Compound  Space group  Theory  Volume [Å³ per atom]
tungsten zirconium carbide W₂Zr₃C₅  R3̄m  r2SCAN  11.9